Calculations on the gas-phase reaction Al(CH3)3 + HOSiH2OSiH2OH → Al(OSiH2OSiH2OH)(CH3)2 + CH4 (second reactant: a molecular model of a pair of neighbouring silanols; surface modeled: silica) with ωB97X-D3(BJ) (remark: the new group bends back onto the metal, which a surface may not allow) yield a Al-O distance (new bond in the first product) of 1.75 Å, a Al-O Mayer bond order (new bond in the first product) of 0.94 and a Hirshfeld charge on the Al in the first product of 0.52 e.

Calculations on the Al-O pair (Al on Ir's site and O off-centre on a vacant Ir site) in Ir (Fm-3m) (108-site supercell) with r2SCAN meta-GGA yield a Al-O distance (in the most stable configuration found) of 1.79 Å.

With ωB97X-D3(BJ), we obtain for gaseous Al(acac)⁻ (doublet, anion of: (acetylacetonato)aluminium) a Al-O distance (center to ligand) of 1.818 Å and a O-Al-O angle of 97 degrees.

Calculations on the gas-phase reaction Al(CH3)3 + Si(OH)(OSiH3)3 → Al(CH3)2(OH) + Si(CH3)(OSiH3)3 (second reactant: a molecular model of a lone silanol; surface modeled: silica) with ωB97X-D3(BJ) yield a Al-O distance (new bond in the first product) of 1.71 Å, a Al-O Mayer bond order (new bond in the first product) of 1.19, a Hirshfeld charge on the Al in the first product of 0.62 e, a Si-C distance (new bond in the second product) of 1.84 Å, a Si-C Mayer bond order (new bond in the second product) of 1.22 and a Hirshfeld charge on the Si at the reaction site in the second product of 0.57 e.